Calculated properties

crystal & case & functional & remark & shortest bond length Ru-Ru [Å] & longest bond length Ru-Ru [Å] & bond length Ru-C (to the adsorbate) [Å] \\
\hline
Ru(0001) slab with an ordered (2×2) overlayer of O adatoms in threefold hcp positions (¼ monolayer) & surface Ru atom (bonded to 9 Ru, and to C of the adsorbate; 1.1 Å below the adsorbate-free surface's top heavy atom) beside reacted Cr(CO)6 (split into C5CrO5 (on Ru) and CO (on Ru)), coverage 0.99 per nm² & r2SCAN+rVV10 & other products may be lower & 2.65 & 2.71 & 1.89 \\